Calculated properties

Si(100)-(2×1), with one Br on each dimer atom, etch step (*Si)2(*SiBr)SiBr + F(g) → (*Si)2SiBrF + *SiBr• (F• breaking the Si-Si dimer bond), 1.18 nm² cell
functional: RPBE//r²SCAN+rVV10
remark: r2SCAN+rVV10 missed its lab check on barriers; a barrierless path may exist; a lower path may exist; its electronic state is in doubt; other bonds change too; semilocal DFT tends to lower or remove radicals' barriers; the etchant has already bound at the start; the path was followed in a higher electronic state; the saddle covers only part of the step; the saddle may be that of another motion
reverse barrier: 0.19 eV

near-interface Si dangling bond backed by three O, SiO2 on Si(001), 3.1 Å into the amorphous SiO2 from interface 1, total charge 0, reaction: Si• + NH3 → Si-NH2 + H
functional: LC-ωPBE
remark: one path at one site in one model; the bonds that change differ from those named; the products have a lower arrangement; not checked against measurements
reverse barrier: 0.51 eV

hydroxylated α-cristobalite SiO2(101) (single silanols, 4.9 OH/nm²), reaction B-O-H* + AlMe3 → B-O-AlMe2* + CH4 (next cycle's ligand exchange; following O-H* + BCl3 → O-BCl2* + HCl and then O-BCl2* + H2O → O-BCl(OH)* + HCl and then O-BCl(OH)* + H2O → O-B(OH)2* + HCl; the grafted B is bonded to one O of the surface), simulation box cross-sectional area: 1.63 nm2
functional: RPBE//r²SCAN+rVV10
remark: r2SCAN+rVV10 missed its lab check on barriers; other bonds change too
reverse barrier (from the adsorbed products): 1.83 eV

GaN (0001) face bearing H2O on one in four first-layer Ga atoms and OH on all the others, etch step *Ga + *OH + HF(g) + HF(g) → *Ga-F + HF(g) + H2O(g) (HF turning OH into H2O, with a second HF as the proton's relay), periodic surface cell, 1.05 nm² in area
functional: r²SCAN+rVV10
remark: not checked against measurements; a higher saddle may lie on the way; the polar slab has an unscreened field; the saddle covers only a later part of the step; the saddle covers only part of the step; the saddle may be that of another motion; the surface is metastable, as it has a lower form
reverse barrier (from an intermediate): 0.44 eV

SiO2 on Si0.5Ge0.5(001) strained to Si, Si dangling bond (backed by two Si and one Ge, a centre of the Pb family) near the interface, 0.9 Å into the Si0.5Ge0.5 from interface 1, total charge 0, reaction: Si-H + H2O → Si-OH + H2
functional: HSE06
remark: one path at one site in one model; not checked against measurements
reverse barrier: 1.82 eV

clean Al-adatom AlN(000-1)-(2×2) surface, reaction NH2N(CH3)2(g) → NH2* + N(CH3)2* (dissociative adsorption; NH2 goes to the N rest atom and N(CH3)2 to the Al adatom) at an adatom and the nearest rest atom (bare Al and bare N), slab model with a 1.00 nm² lateral cell
functional: HSE06-D3(BJ)//r²SCAN+rVV10
remark: r2SCAN+rVV10 missed its lab check on barriers; a state may be no true minimum
reverse barrier: 2.03 eV

α-Al2O3(0001) fluorinated to 5.1 terminal F and 5.1 bridging F per nm², etch step *AlF2 + *O + HF(g) + HF(g) → *AlF2-F + *O-H + HF(g) (HF splitting its H-F bond over AlF2 and O, with a second HF as the proton's relay), simulation box with 1.37 nm² in-plane area
functional: HSE06-D3(BJ)//r²SCAN+rVV10
remark: not checked against measurements; a barrierless path may exist; a higher saddle may lie on the way; the molecule first splits at other atoms; the product isn't quite the equation's; the saddle covers only a later part of the step; the saddle covers only part of the step
reverse barrier (from an intermediate): 0.24 eV

unsaturated bond on a Si atom bonded to three O atoms, close to the interface of SiO2 on Si0.75Ge0.25(001) strained to match Si, 3.6 Å into the amorphous SiO2 from interface 2, total charge 0, reaction: Si-H + H2S → Si-SH + H2
functional: r2SCAN
remark: one path at one site in one model; the products have a lower arrangement; not checked against measurements
reverse barrier: 1.96 eV
reaction energy (final less initial state): -0.25 eV

β-Si3N4(0001) with surface group densities of 6.0 nm⁻² for NH2 and 6.0 nm⁻² for NH, etch step (*N)2(*NH)Si(OH) + H2O(g) + NH3(g) → (*N)2Si(OH)2···*NH2 + NH3(g) (H2O adding across the Si-N back bond (to *NH), with NH3 as the proton's relay), simulation box with 1.50 nm² in-plane area
functional: r²SCAN+rVV10
remark: this method missed its lab check on barriers; a higher saddle may lie on the way; a lower path may exist; the saddle covers only a later part of the step; the saddle covers only part of the step
reverse barrier (from the adsorbed products): 0.99 eV